Li4 Mn1 O12 P3 V1 in P1, No. 1 by HSE06 hybrid DFT → net magnetization 0.33 μB per atom
Au4GeSb3 in Pm-3m by GAM → incompressibility 53 GPa
C2 N1 Y6 in C2/m, No. 12 by r2SCAN meta-GGA → electronic density of states near the Fermi level (within about 0.2 eV) 0.676 states/eV per atom
C8H4N2S2 in P21/c, No. 14 by r2SCAN+D4 → computed E_g (direct) 3.099 eV
SnBrI in Pnma by r2SCAN+rVV10 → m_e* 0.44 m₀
Y4AuAsSe2 in Imma by r2SCAN meta-GGA → average volume per atom 24.8 Å³ per atom
Ba1 Fe2 O6 Sn1 in P4/mmm, No. 123 by MS-PBEl → formation enthalpy -1.42 eV per atom
Cr1 Pd1 Pt1 Rh1 in P4mm, No. 99, biaxially strained by +3% in the (100) plane, cell otherwise fixed by r2SCAN meta-GGA → mean distance to the closest neighbouring atom 2.692 Å, smallest first-neighbour distance of palladium 2.714 Å, distance from Pd to its farthest first-shell neighbor 2.913 Å
Ca2PdIr3Ge2P2 in C2 by PET-OMat-S (machine-learned potential) → Voigt–Reuss–Hill shear modulus 54.04 GPa, polycrystalline Young's modulus (Hill) 139.2 GPa, Poisson's ratio (Hill) 0.288, longitudinal wave velocity of the polycrystalline aggregate 4.435 km/s, polycrystalline shear wave velocity 2.420 km/s, θ_D from the mean sound velocity 309.7 K
Ge4 Hf1 Ni4 Zr2 in Immm, No. 71, +1% [100] uniaxial strain, lateral dimensions fixed by HSE06 hybrid DFT → computed E_gap 0.00 eV
Bi1 Li1 S1 in P21/m, No. 11 by rev-vdW-DF2 → incompressibility 24 GPa
Sr2ZrPt3Sb4 in P-4m2, +2.4% biaxial strain in the (001) plane, other dimensions held by HSE12s+SOC → electronic density of states near the Fermi level (within about 0.2 eV) 0.347 states/eV per atom
TiMoAlC in P-3m1 by PET-OMat-S (machine-learned potential) → Voigt–Reuss–Hill shear modulus 113.5 GPa, polycrystalline Young's modulus (Hill) 274.5 GPa, elastic stiffness constant C11 294.9 GPa, elastic stiffness constant C12 76.15 GPa, elastic stiffness constant C13 88.10 GPa, elastic stiffness constant C33 324.4 GPa
TiAl3-type Pd3In in I4/mmm, No. 139, (001)-plane biaxial strain: -2% by MS-B86bl → average volume per atom 15.7 Å³ per atom
Au1 Mn2 Ru1 Sb2 in P-4m2, No. 115, +3% uniaxial strain parallel to [110] by PBEsol+SOC → net magnetization 1.18 μB per atom
In1 Ru2 Ta1 in Fm-3m, No. 225, [110], [001] shear strain component = +4.5% by r2SCAN+SOC (remark: doubtful: the average over energy may be far from the value at the Fermi level itself, and can even change the other way) → electronic density of states near the Fermi level (within about 0.2 eV) 0.112 states/eV per atom